Calculated properties

the gas-phase reaction NiCl2(NHMe2) → NiCl2 + HNMe2 was studied in PBE0-D3(BJ), where its length of the Ni-N bond to the dissociating ligand before dissociation equals 2.024 Å, its total bond order to the leaving ligand (Wiberg-Mayer analysis) equals 0.34, its relaxed force constant of the bond that breaks equals 135 N/m, its q_Bader(leaving ligand) in the reactant equals 0.18 e and its electronic bond dissociation energy without fragment relaxation equals 162 kJ/mol.